DFT results

We ran SCAN on Si4GeSn3 [Cm] (-4.5% biaxial strain in the (001) plane) and found that its DOS within ~0.2 eV of EF is 0.168 states/eV per atom.